{"compound": "tetragonal hafnium oxide", "system": "Hf-site Ti", "method": "DD-RSH-CAM", "remark": "this charge state isn't settled", "closest titanium–oxygen distance, charge state -2 [angstrom]": 2.18, "Ti off-site displacement, q = -2 [angstrom]": 0.02, "closest titanium–oxygen distance, charge state -4 [angstrom]": 2.15, "Ti off-site displacement, q = -4 [angstrom]": 0.08}
{"compound": "hafnium silicate (HfSiO₄)", "space_group": "I4₁/amd", "system": "Si-site Ti", "method": "DD-RSH-CAM", "closest titanium–oxygen distance, charge state -2 [angstrom]": 1.92, "Ti off-site displacement, q = -2 [angstrom]": 0.01}
{"compound": "B-Ta2O5", "space_group": "C2/c", "system": "interstitial Ti", "method": "DD-RSH-CAM", "remark": "this charge state isn't settled", "closest titanium–oxygen distance, charge state -2 [angstrom]": 2.01}
{"compound": "ordered Hf₀.₅Zr₀.₅O₂", "space_group": "Cmmm", "system": "Hf-site Ti", "method": "DFT-HSE06", "remark": "this charge state isn't settled", "closest titanium–oxygen distance, charge state -2 [angstrom]": 2.15, "Ti off-site displacement, q = -2 [angstrom]": 0.00}
{"compound": "β-gallium oxide", "system": "interstitial Ti atom", "method": "DD-RSH-CAM", "closest titanium–oxygen distance, charge state +4 [angstrom]": 1.82, "closest titanium–oxygen distance, charge state +3 [angstrom]": 1.88, "closest titanium–oxygen distance, charge state +2 [angstrom]": 1.86}
{"compound": "ferroelectric LiTaO3", "space_group": "R3c", "system": "Ti on Ta's site", "method": "DFT-HSE06", "remark": "this charge state isn't settled", "closest titanium–oxygen distance, charge state +3 [angstrom]": 1.76, "Ti off-site displacement, q = +3 [angstrom]": 0.61, "closest titanium–oxygen distance, charge state +2 [angstrom]": 1.78, "Ti off-site displacement, q = +2 [angstrom]": 0.41, "closest titanium–oxygen distance, charge state -1 [angstrom]": 1.86, "Ti off-site displacement, q = -1 [angstrom]": 0.06}
{"compound": "rutile tin dioxide", "space_group": "P4₂/mnm", "system": "Sn-site Ti", "method": "DD-RSH-CAM", "closest titanium–oxygen distance, charge state +2 [angstrom]": 1.83, "Ti off-site displacement, q = +2 [angstrom]": 0.32, "closest titanium–oxygen distance, charge state +1 [angstrom]": 1.83, "Ti off-site displacement, q = +1 [angstrom]": 0.20, "closest titanium–oxygen distance, charge state 0 [angstrom]": 1.98, "Ti off-site displacement, q = 0 [angstrom]": 0.00}
{"compound": "hexagonal germanium dioxide", "system": "interstitial Ti atom", "method": "DD-RSH-CAM", "closest titanium–oxygen distance, charge state +4 [angstrom]": 1.66, "closest titanium–oxygen distance, charge state +3 [angstrom]": 1.75, "closest titanium–oxygen distance, charge state +1 [angstrom]": 1.76, "closest titanium–oxygen distance, charge state 0 [angstrom]": 1.74}